Simulation summary

Formula; Space group; System; Method; Remark; Result
rhombohedral perovskite LaCuO3; -; Mg on the La site, substitution level 1/8; PBEsol+DMFT; -; "max. long-lived d moment (PM state) 0.086 Bohr magnetons; maximum short-time (τ = 0) d-shell moment 0.937 Bohr magnetons"
Ti3Ir(010) surface; Immm; 4.4 Å thick; r2SCAN; -; surface formation energy 2.10 J m-2
Hf2VCN2(11-20) surface; P3m1; 9.4 Å thick; r2SCAN; -; work function 3.27 eV
Mg3ZnO4; C2/c; neutral Zn-on-Mg antisite (site 2 of 2), 32-atom cell, from the pure elements; HSE06; doubtful: it includes the strain energy of another functional's geometry; defect formation enthalpy ΔHf 2.77 eV
SrPd6Si4; P-6m2; -; r2SCAN; -; average DOS within approximately ±0.4 eV of the Fermi level 0.360 states/eV per atom
wurtzite-derived beryllium silicon nitride; -; Rh on the Si site, substitution level 1/8; DSH; -; "calculated highest occupied to lowest unoccupied eigenvalue gap 2.971 eV; net spin magnetization integrated over the cell 1 Bohr magnetons; max. atomic spin moment ms 0.500 Bohr magnetons"
Ti4VAl2C3; R-3m; B on the C site (next to 3 Ti and 3 V), substitution level 1/12; PET-OMat-S (machine-learned potential); -; energy of substitution 0.85 eV
Ag2CdSnS4; Pm; Br on the S site (site 2 of 4), substitution level 1/16; HSE06; -; "calculated widest DOS gap near the Fermi level EF 1.603 eV; calculated highest occupied to lowest unoccupied eigenvalue gap 0.000 eV"
Cs2RbMnO4; Imm2; -; MACE-MPA-0 (machine-learned potential); -; "arithmetic mean of the Voigt and Reuss shear moduli 9.09 GPa; polycrystalline Young's modulus (Hill) 23.69 GPa; Poisson's ratio (Voigt–Reuss–Hill average) 0.303; aggregate compressional wave velocity VP 2.801 km s⁻¹; polycrystalline transverse sound velocity 1.490 km s⁻¹; Debye temperature from elastic constants 172.2 K"
L12 NbRu3; -; Mn on the Nb site, substitution level 1/8; r2SCAN; doubtful; energy of substitution 1.24 eV
Ga2SSeTe; Cm; -; PBEsol; -; "mh* (harmonic average over directions) 0.588 m0; arithmetic mean of the Voigt and Reuss shear moduli 18.52 GPa; polycrystalline Young's modulus (Hill) 45.97 GPa; Poisson's ratio (Voigt–Reuss–Hill average) 0.241; aggregate compressional wave velocity VP 3.331 km s⁻¹"
Co3IrAl4; Pmmm; -; PET-OMat-S (machine-learned potential); -; enthalpy of formation -0.68 eV atom⁻¹
MnCoSe2; P-4m2; sheet, 1 layer; rVV10+SOC; doubtful; "average DOS within approximately ±0.2 eV of the Fermi level 0.904 states/eV per atom; max. atomic spin moment ms 2.483 Bohr magnetons; maximum absolute local orbital moment 0.076 Bohr magnetons"
Hf3TiBi4; Pmmn; 2D slab, 1L; MACE-MPA-0 (machine-learned potential); doubtful: it includes the strain energy of another functional's geometry; enthalpy of formation -0.13 eV atom⁻¹
Nb5Al; Cmmm; (010) surface, 20.4 Å film; HSEsol; -; average DOS within approximately ±0.2 eV of the Fermi level 0.767 states/eV per atom
Y4CTe2; C2/m; (001) surface, 14.6 Å film; vdW-DF-cx; -; average DOS within approximately ±0.2 eV of the Fermi level 0.653 states/eV per atom
MgPd3Au3; P63/m; Cu substituting for Pd, 1 in 12; r2SCAN; -; energy of substitution 0.38 eV
SrAg6Zn6; C2/m; neutral Ag interstitial, 26-atom cell; r2SCAN; -; average DOS within approximately ±0.4 eV of the Fermi level 0.294 states/eV per atom
Nb2F5; Im-3m; neutral F-site vacancy (site 2 of 2), cell size N_atoms = 42; r2SCAN; doubtful: the average over energy may be far from the value at the Fermi level itself, and can even change the other way; average DOS within approximately ±0.4 eV of the Fermi level 0.164 states/eV per atom
Hf4SbAs2P; P-6m2; Ag on the Sb site, substitution level 1/4; r2SCAN+D3(BJ)+SOC; -; average DOS within approximately ±0.4 eV of the Fermi level 0.350 states/eV per atom
Mg4Y5Zn; P4/mmm; (110) surface, 10.3 Å film; HSE06; doubtful: it includes the strain energy of another functional's geometry; surface formation energy 1.06 J m-2
huanzalaite (magnesium tungstate); -; Sb on the W site, substitution level 1/4; PBEsol; -; energy of substitution 5.15 eV
Ga5AlAs4Sb2; Pmm2; neutral As-site vacancy (site 2 of 4), cell size N_atoms = 24; r2SCAN; doubtful; "net spin magnetization integrated over the cell 0.333 Bohr magnetons; max. atomic spin moment ms 0.042 Bohr magnetons"
Ti5Ru4Zn; P4/mmm; neutral Zn-on-Ti antisite defect (site 3 of 3), 40-site supercell, all Δμ = 0 relative to the elemental phases; r2SCAN; -; defect formation enthalpy ΔHf 0.98 eV